Relaxed structures from a DFT study of interstitial O at the coincidence interface of tetragonal MoSi2(110) with N-terminated WC-type TaN(0001)

They can include metastable forms and reference structures, such as a clean host or a free molecule. Learned potentials proposed many of the starting structures, and made any amorphous part.

A slab (Mo26N36OSi52Ta27), relaxed in r2SCAN with the first 30 atoms held:
142
Lattice="9.0347 0 0 4.4959 7.8367 0 0 0 36.56" pbc="T T F"
Ta 1.524 0.861 13.285
Ta 4.496 0.863 13.322
Ta 2.999 3.505 13.303
Ta 4.472 6.081 13.3
Ta 7.511 6.122 13.287
Ta 10.539 6.083 13.31
Ta 7.519 0.87 13.385
Ta 6.007 3.479 13.376
Ta 9.02 3.482 13.363
N 9.16 1.657 14.522
N 10.509 4.342 14.503
N 4.483 4.357 14.505
N 7.504 4.51 14.52
N 12.018 6.946 14.511
N 2.969 1.717 14.634
N 5.902 1.678 14.597
N 5.995 6.963 14.581
N 8.972 6.95 14.637
Si 9.589 1.343 16.235
Si 7.448 5.036 16.233
Si 5.285 6.551 16.226
Mo 7.471 7.817 16.174
Si 5.327 1.342 16.294
Si 2.987 2.552 16.283
Si 9.707 6.548 16.286
Mo 5.165 3.935 16.488
Mo 9.79 3.927 16.455
Mo 11.992 7.749 16.491
Si 11.974 5.192 16.64
Si 7.537 2.621 16.73
N 6.027 1.749 6.52
N 9.043 1.748 6.514
N 3.018 1.75 6.503
N 4.517 4.361 6.507
N 7.527 4.364 6.513
N 10.538 4.361 6.506
N 6.013 6.973 6.498
N 9.027 6.974 6.504
N 12.038 6.976 6.509
Ta 1.507 0.871 7.495
Ta 4.515 0.873 7.505
Ta 7.528 0.877 7.516
Ta 3.005 3.484 7.493
Ta 6.018 3.485 7.514
Ta 9.023 3.484 7.51
Ta 4.505 6.1 7.492
Ta 7.513 6.101 7.496
Ta 10.524 6.1 7.495
N 3.004 1.74 9.08
N 6.017 1.742 9.1
N 9.018 1.742 9.092
N 4.506 4.349 9.082
N 7.51 4.347 9.091
N 10.519 4.351 9.08
N 5.998 6.965 9.075
N 9.011 6.968 9.081
N 12.021 6.973 9.084
Ta 1.5 0.871 10.449
Ta 2.999 3.482 10.449
Ta 4.496 6.095 10.448
Ta 7.509 6.096 10.45
Ta 4.512 0.871 10.463
Ta 7.522 0.872 10.477
Ta 6.011 3.482 10.474
Ta 9.019 3.482 10.466
Ta 10.52 6.096 10.451
N 5.99 6.96 11.848
N 6.012 1.74 11.904
N 9.031 1.742 11.881
N 3.007 1.754 11.862
N 4.5 4.353 11.856
N 7.516 4.359 11.88
N 10.523 4.353 11.856
N 9.024 6.963 11.864
N 12.022 6.965 11.859
Si 6.375 7.182 18.544
Si 4.072 0.616 18.606
Mo 1.846 1.938 18.633
Mo 8.607 5.864 18.633
Si 8.63 0.599 18.666
Mo 6.337 1.929 18.708
Si 4.106 3.24 18.666
Si 10.846 4.539 18.711
Si 6.325 4.578 18.665
Mo 4.101 5.865 18.713
Si 10.861 7.177 18.667
Si 8.641 3.263 18.769
Si 5.231 1.287 20.944
Si 9.766 1.288 20.918
Si 2.951 2.578 20.909
Si 7.464 2.581 20.947
Mo 5.225 3.895 20.941
Mo 9.742 3.901 20.939
Si 7.488 5.221 20.919
Si 12.018 5.219 20.929
Si 5.211 6.509 20.928
Si 9.713 6.506 20.908
Mo 7.469 7.816 20.914
Mo 11.985 7.822 20.938
Si 4.086 0.627 23.183
Si 8.608 0.627 23.195
Mo 1.834 1.948 23.19
Mo 6.358 1.93 23.198
Si 4.104 3.253 23.188
Si 8.62 3.25 23.19
Si 6.335 4.544 23.204
Si 10.862 4.548 23.199
Mo 4.083 5.867 23.19
Mo 8.61 5.851 23.189
Si 6.352 7.172 23.182
Si 10.872 7.171 23.195
Mo 5.223 3.904 25.43
Mo 7.467 7.815 25.417
Si 5.222 1.307 25.468
Si 9.75 1.284 25.468
Si 2.973 2.589 25.467
Si 7.467 2.585 25.455
Mo 9.741 3.899 25.468
Si 2.993 5.213 25.472
Si 7.474 5.215 25.454
Si 5.203 6.497 25.461
Si 9.719 6.511 25.451
Mo 11.985 7.827 25.487
Mo 1.836 1.868 27.648
Si 10.93 4.434 27.623
Mo 8.597 5.905 27.646
Si 4.048 0.639 27.693
Mo 6.349 1.99 27.66
Si 8.474 3.338 27.659
Si 6.301 4.576 27.699
Mo 4.07 5.783 27.707
Si 6.394 7.125 27.672
Si 10.761 7.274 27.687
Si 8.704 0.473 27.771
Si 4.144 3.141 27.964
Mo 8.935 2.051 29.646
Si 8.852 4.509 29.738
Mo 10.919 5.918 29.67
Si 6.852 0.798 29.78
Si 2.067 3.285 29.782
Si 4.033 4.579 29.973
O 10.858 7.497 30.851

A slab (Mo26N36Si52Ta27), relaxed in r2SCAN with the first 30 atoms held:
141
Lattice="9.0347 0 0 4.4959 7.8367 0 0 0 36.56" pbc="T T F"
Ta 1.524 0.861 13.285
Ta 4.496 0.863 13.322
Ta 2.999 3.505 13.303
Ta 4.472 6.081 13.3
Ta 7.511 6.122 13.287
Ta 10.539 6.083 13.31
Ta 7.519 0.87 13.385
Ta 6.007 3.479 13.376
Ta 9.02 3.482 13.363
N 9.16 1.657 14.522
N 10.509 4.342 14.503
N 4.483 4.357 14.505
N 7.504 4.51 14.52
N 12.018 6.946 14.511
N 2.969 1.717 14.634
N 5.902 1.678 14.597
N 5.995 6.963 14.581
N 8.972 6.95 14.637
Si 9.589 1.343 16.235
Si 7.448 5.036 16.233
Si 5.285 6.551 16.226
Mo 7.471 7.817 16.174
Si 5.327 1.342 16.294
Si 2.987 2.552 16.283
Si 9.707 6.548 16.286
Mo 5.165 3.935 16.488
Mo 9.79 3.927 16.455
Mo 11.992 7.749 16.491
Si 11.974 5.192 16.64
Si 7.537 2.621 16.73
N 3.018 1.75 6.503
N 6.027 1.748 6.52
N 9.043 1.748 6.514
N 4.517 4.361 6.507
N 7.527 4.364 6.513
N 10.538 4.361 6.506
N 6.013 6.973 6.498
N 9.027 6.974 6.504
N 12.038 6.975 6.509
Ta 1.507 0.871 7.495
Ta 4.515 0.872 7.505
Ta 7.528 0.876 7.516
Ta 3.005 3.483 7.493
Ta 6.018 3.484 7.514
Ta 9.023 3.483 7.51
Ta 4.505 6.099 7.492
Ta 7.513 6.1 7.496
Ta 10.524 6.099 7.495
N 3.004 1.74 9.08
N 6.017 1.742 9.1
N 9.018 1.742 9.092
N 4.506 4.349 9.082
N 7.51 4.347 9.091
N 10.519 4.351 9.08
N 5.998 6.964 9.075
N 9.011 6.967 9.081
N 12.021 6.973 9.084
Ta 1.5 0.871 10.449
Ta 2.999 3.482 10.449
Ta 4.496 6.095 10.448
Ta 7.509 6.096 10.45
Ta 4.512 0.871 10.463
Ta 7.522 0.872 10.477
Ta 6.011 3.482 10.474
Ta 9.019 3.482 10.466
Ta 10.52 6.096 10.451
N 5.99 6.96 11.848
N 6.012 1.74 11.904
N 9.031 1.742 11.881
N 3.007 1.754 11.862
N 4.5 4.353 11.856
N 7.516 4.358 11.88
N 10.523 4.353 11.856
N 9.024 6.963 11.864
N 12.022 6.964 11.859
Si 6.377 7.183 18.543
Si 4.074 0.617 18.606
Mo 1.848 1.939 18.634
Mo 8.608 5.865 18.633
Si 8.632 0.599 18.666
Mo 6.339 1.929 18.709
Si 4.108 3.241 18.666
Si 10.847 4.54 18.711
Si 6.327 4.578 18.665
Mo 4.102 5.865 18.714
Si 10.863 7.178 18.667
Si 8.643 3.264 18.769
Si 5.234 1.288 20.944
Si 9.77 1.289 20.917
Si 2.954 2.579 20.908
Si 7.467 2.582 20.947
Mo 5.229 3.896 20.942
Mo 9.745 3.902 20.94
Si 7.491 5.223 20.918
Si 12.02 5.22 20.928
Si 5.214 6.51 20.927
Si 9.716 6.506 20.907
Mo 7.473 7.818 20.915
Mo 11.988 7.823 20.939
Si 4.091 0.629 23.183
Si 8.613 0.628 23.192
Mo 1.838 1.95 23.19
Mo 6.363 1.933 23.2
Si 4.108 3.254 23.188
Si 8.624 3.253 23.195
Si 6.34 4.545 23.201
Si 10.865 4.549 23.2
Mo 4.087 5.867 23.191
Mo 8.614 5.851 23.19
Si 6.357 7.173 23.181
Si 10.876 7.172 23.193
Mo 5.225 3.904 25.434
Si 9.723 6.512 25.448
Mo 7.474 7.819 25.415
Si 5.232 1.309 25.473
Si 9.754 1.287 25.46
Si 2.975 2.589 25.464
Si 7.466 2.588 25.462
Mo 9.746 3.903 25.482
Si 2.991 5.214 25.475
Si 7.479 5.22 25.458
Si 5.212 6.498 25.455
Mo 11.99 7.828 25.483
Mo 1.838 1.865 27.646
Si 8.713 0.464 27.744
Si 4.058 0.642 27.689
Mo 6.385 1.98 27.672
Si 8.485 3.356 27.668
Si 10.95 4.441 27.655
Si 6.315 4.576 27.699
Mo 4.089 5.781 27.687
Mo 8.595 5.914 27.657
Si 6.391 7.126 27.66
Si 10.746 7.268 27.683
Si 4.156 3.14 27.89
Mo 8.861 2.032 29.638
Si 6.964 0.496 29.723
Mo 10.934 5.864 29.655
Si 2.021 3.214 29.792
Si 8.84 4.509 29.756
Si 3.995 4.532 29.94
